First-principles data

Al5 Ca1 Rh1 (P4/mmm)
functional: DFT-PBEsol
electronic DOS in a window of about ±0.4 eV centered on the Fermi energy: 0.355 states/eV per atom

HfPtSe2Te2 (P-3m1), I substituting for Te, 1 in 8
functional: rVV10
electronic DOS in a window of about ±0.4 eV centered on the Fermi energy: 0.342 states/eV per atom

C15 YbPt₂, Au_Pt, 1-in-16 replacement
functional: r2SCAN+SOC
remark: doubtful
electronic DOS in a window of about ±0.4 eV centered on the Fermi energy: 3.573 states/eV per atom

NbW2Pt2Si6 (Cm)
functional: DFT-r2SCAN
electronic DOS in a window of about ±0.4 eV centered on the Fermi energy: 0.416 states/eV per atom
polycrystalline shear modulus in the Voigt-Reuss-Hill approximation: 72.50 GPa
VRH-averaged elastic modulus E: 193.8 GPa
ν_H: 0.336
longitudinal sound velocity v_l (polycrystalline): 5.262 km/s
aggregate shear-wave velocity V_S: 2.613 km/s